rev-vdW-DF2 predicts that O loss from adsorbed MoO(NH) to give Mo(NH)* and O* on β-Mo2N(001) with Mo/N termination (remark: the saddle has no imaginary mode on a rigid slab) has a Mo-O distance in the transition state (breaking bond) of 2.62 Å, a net Bader charge on the adsorbate in the transition state of -1.25 e and a zero-point correction to the forward barrier of -0.04 eV. DFT-r2SCAN gives a Zn–vacancy defect pair (Zn_Mo–Va_Mo) in body-centered cubic Mo (in the lowest-energy configuration along its migration path) (remark: the same calculation in PBEsol missed its lab check) a lowest principal value of the elastic dipole (positive if it expands the crystal) of -13.3 eV, a middle principal value of the elastic dipole (positive if it expands the crystal) of -11.5 eV and a highest principal value of the elastic dipole (positive if it expands the crystal) of -11.5 eV. ωB97X-D3(BJ) gives the reactant complex of the gas-phase ligand exchange SiH3N(CH3)2 + Al(N(CH3)2)3 → SiH2(N(CH3)2)2 + AlH(N(CH3)2)2 (singlet) a Al-H distance (bond that the reaction forms) of 3.31 Å and a Al-H Mayer bond order (bond that the reaction forms) of 0.04. DFT-r2SCAN gives lead on a silicon site at an antiphase domain boundary lying on (110) in SiC (#216) (laterally displaced from the ideal structure, net charge 0 e (e > 0)) (remark: not checked against measurements; the reference site may not be converged) a segregation energy (on the site nearest the fault plane, negative if bound) of -0.282 eV and a segregation energy (on the lowest site near the fault, negative if bound) of -0.336 eV. DFT (LDA) gives wz-GaN with a cation-site Gd concentration of 8.33% (single-domain (0001) epitaxial film, -3% biaxial strain, alloy modeled by one Ga44Gd4N48 SQS) (remark: not checked against measurements) a piezoelectric constant e33 of 0.55 C/m², a piezoelectric constant e31 of -0.71 C/m², a piezoelectric constant e15 of -0.51 C/m² and a piezoelectric constant e31,f of a clamped film of -0.89 C/m². rev-vdW-DF2 gives PH3 on clean Cu(111) (adsorbed as the whole molecule, 1.14 per square nanometre) (remark: the same calculation in r2SCAN+rVV10 missed its lab check) an adsorption energy (negative if bound) of -0.79 eV. DFT-r2SCAN gives diffusion of the As interstitial or interstitialcy along the Σ5 (001) twist grain boundary in diamond-cubic Si (charge state 0) (remark: not checked against measurements) a segregation energy from the same defect in bulk Si (negative if bound) of -2.07 eV. one-shot HSE06 on r2SCAN+rVV10 orbitals and geometries gives an unsupported 6-cation-layer (101) slab cleaved from ferroelectric o-ZrO2 (Pca21) (polar axis ∥ c, adsorbate-free) (remark: not checked against measurements; it may have no barrier to the lower form; only metastable; the k-mesh can miss a band edge) an electron affinity (from the bulk band edge, polarization's positive face) of 0.97 eV and an electron affinity (from the bulk band edge, polarization's negative face) of 2.45 eV. r2SCAN-D4//ωB97X-D3(BJ) gives the gas-phase dissociative electron attachment e⁻ + ZnEt(NiPr2) → ZnEt⁻ + NiPr2 (remark: not checked against measurements) a thermochemical threshold energy at 0 K of 2.18 eV. one-shot HSE06 on r2SCAN+rVV10 orbitals and geometries gives a free-standing (100) slab of monoclinic (P21/c) HfO2 with 6 cation layers (2 F in place of one O, substitution density 2 per 27 Å² on each surface) (remark: not checked against measurements) a surface energy (mean of both faces, relative to the crystal and free HF and H2O at 0 K) of -0.81 J/m2, an energy relative to the bulk monoclinic (P21/c) phase and free HF and H2O at 0 K of -228.3 meV per cation, an energy change from the bare film (per O replaced by 2 F, taking up HF and giving off H2O, negative if favorable) of -2.235 eV and a change in ionisation energy from the bare film (from the bulk band edge, mean of both faces) of -0.38 eV. HSE06 on r2SCAN geometries predicts that Si3Ge:Sb (P-4m2, [Sb] = 3.8×10²⁰ cm⁻³, 3.12% of Ge sites) (ordered-alloy model without spin-orbit coupling, periodic arrangement of neutral dopant atoms, undoped bulk r2SCAN cell dimensions) (remark: not checked against measurements) has a number of free electrons per dopant of 1 and a calculated band gap of the undoped host of 0.905 eV. DFT-PBEsol gives the band of the Hf-O stretch of O bonded to two Al and Hf (mixed with the skeletal bend at Al bonded to six O; Al-O stretch of O bonded to two Al and Hf; one mode per cell) at the reacting site after the step O-HfCl3* + H2O → O-HfCl2(OH)* + HCl (earlier: HfCl4 binds at O-H and loses Cl as HCl) on hydroxylated α-Al2O3(0001), with 15.3 bridging OH per nm² (1.4 nm² cell) (remark: such values missed their lab check in r2SCAN+rVV10; the product may have lower forms) a harmonic wavenumber of 754 cm-1. r2SCAN+rVV10 gives the reaction [C2H3O2]* + Mo(C6H6)2 → [C2H3O2]Mo(C6H6)* + C6H6 at a full inhibitor layer of acetic acid (bound by AcOH → C2H3O2* + ½ H2; 5.6 per nm²), less one molecule per cell, on bare TiN(100) (1.78 nm² cell) (remark: not checked against measurements; a structure isn't fully relaxed; its electronic state is in doubt) a reaction energy (from the separated reactants to the adsorbed products) of -1.12 eV. ωB97M-V//PBE0-D3(BJ) predicts that the gas-phase reaction SiMe(NMe2)3 + HF → SiMeF(NMe2)2 + HNMe2 (remark: not checked against measurements; the barrier from the reactants' complex may be much higher) has an activation enthalpy at 298 K (one step, from separated reactants) of 16.2 kJ/mol, a Gibbs energy of activation at 298 K and 1 bar (one step, from separated reactants) of 65 kJ/mol, a Gibbs energy of activation at 500 K and 1 bar (one step, from separated reactants) of 97 kJ/mol and a Gibbs energy of activation at 700 K and 1 bar (one step, from separated reactants) of 130 kJ/mol. r2SCAN+rVV10 gives a rutile TiO2 supercell (8 formula units) containing 1 oxygen vacancy and 2 Al substituting for Ti (film orientation: (100), in-plane lattice: clamped to RuO2, space group: P1, configuration: lowest in energy found, axes: ideal rutile cell) (remark: this method missed its lab check; functionals give different space groups; the cell is polar, so this may be a frozen ferroelectric's response; r2SCAN+rVV10 missed a lab check of how strain shifts anatase's soft mode; undoped rutile TiO2 comes out much too soft) a soft-mode frequency along a of 257 cm-1, a soft-mode frequency along b of 257 cm-1, a soft-mode frequency along c of 134 cm-1, a soft-mode share of the ionic permittivity along a of 0.19, a soft-mode share of the ionic permittivity along b of 0.19 and a soft-mode share of the ionic permittivity along c of 0.28. RPBE on rescaled rev-vdW-DF2 geometries predicts that In in place of one Si atom in the top plane of the Co/Si-terminated CoSi(100) surface (remark: the same calculation in rev-vdW-DF2 missed its lab check on pure metals; the clean slab may be magnetic) has a substitution energy (In taken from gaseous InH3 minus 3/2 H2, Si returned to solid Si) of -0.96 eV. ωB97M-V//ωB97X-D3(BJ) predicts that Cl⁺ fragment ion production via e⁻ + ZrCl(NH2)2 → Zr(NH2)2 + Cl⁺ + 2e⁻ in the gas phase (remark: not checked against measurements; a ground state's spin is unsure; spin-contaminated) has a thermochemical threshold energy at 0 K of 18.46 eV. r2SCAN+rVV10 on r2SCAN geometries gives an additional potassium atom in the amorphous Y2O3 matrix (q = +1, EF = Eg/2 above the VBM, average of the lowest-energy sites of all cells) (remark: not checked against measurements; a learned potential made the glass; the glass settled further in some cells) a solution energy (against bulk K) of -0.96 eV and a solution energy (against a free K atom) of -1.88 eV. RPBE-D3//r2SCAN+rVV10 gives atomic H adsorbed on a free monolayer of WS2 (coverage 0.72 per nm²) (remark: not checked against measurements) an adsorption energy (negative if bound) of -0.45 eV and an adsorption energy (against half a free H2 molecule) of 1.84 eV. PBEsol ΔSCF on r2SCAN+rVV10 geometries gives a surface O atom (bonded to Si, and to Ta of the adsorbate; 0.3 Å below the adsorbate-free surface's top heavy atom) beside the adsorbed product of the step O-TaCl4* + SiH4 → O-TaHCl3* + SiH3Cl (earlier: TaCl5 binds at O-H and loses Cl as HCl) on low-cristobalite SiO2 (101) facet terminated by single silanols at 4.9/nm² (surface concentration Γ = 0.61 nm⁻²) (remark: its lab check passed, but had no case like this; the product may have lower forms) a core-level O 1s binding energy (from the vacuum level of the adsorbate-free surface, calibrated to one measured line) of 537.68 eV and a core-level O 1s binding-energy shift (relative to the substrate's own line) of -0.26 eV. ωB97M-V//ωB97X-D3(BJ) predicts that gaseous TiCl2(SMe) (name: dichloro(methanethiolato)titanium) (remark: not checked against measurements) has an adiabatic ionization energy (the cation is rearranged) of 8.32 eV. scalar-relativistic CCSD(T) predicts that a free pair of neutral cobalt and zinc atoms (lowest electronic state found, unrestricted calculation) (remark: unlike r2SCAN's) has a net number of unpaired spins (1.4 Å apart) of 1. r2SCAN+rVV10 predicts that single Au atom on freestanding pristine monolayer GaSe (where the adatom comes to rest) has a Bader charge of Au of -0.09 e, a Hirshfeld moment of Au of 0.56 μB, a net spin moment of 1 μB and a shortest Au-Se distance of 2.84 Å. optB88-vdW//PBE0-D3(BJ) predicts that the gas-phase reaction Ru(C2H5)Cp(CO)2 → RuHCp(CO)2 + C2H4 (remark: not checked against measurements) has a reaction enthalpy at 298 K of 65.0 kJ/mol.